Sc₂FeAlSi (space group Pmc2₁, no. 26) | r2SCAN | volume 17 Å³ per atom
LiScGeO4 (space group Pnma) | r2SCAN | magnetic moment 0.0 μB per atom
LiAlF₄ (lithium aluminum tetrafluoride) (space group P2₁/c, no. 14) | HSE06 | formation energy -3.5 eV per atom
BiOF (bismuthyl fluoride) (space group P4mm, no. 99) | PBE | density 8.34 g/cm³ | energy above competing phases 78 meV/atom | cohesive energy 3.99 eV/atom; vs measured: BiOF (E0_1 type, P4/nmm): density = 9.1 g/cm³